First-principles data

pristine monoclinic HfO2(-111), surface Hf atom (bonded to 6 O, and to N of the adsorbate; 1.3 Å below the adsorbate-free surface's top heavy atom; one of 3 alike) beside the adsorbed product of the step ZrCp(NMe2)3 → Zr(C5H5)(NMe2)2* + NMe2*, coverage 0.76 per nm² by r2SCAN ΔSCF on r2SCAN+rVV10 geometries (remark: its lab check passed, but had no case like this; the product may have lower forms; less sure for a transition metal in a compound) -> core-level Hf 4f7/2 binding-energy shift (relative to the substrate's own line) -0.03 eV, initial-state part of the Hf 4f7/2 shift (relative to the substrate's own line) 0.02 eV, final-state (screening) part of the Hf 4f7/2 shift (relative to the substrate's own line) -0.05 eV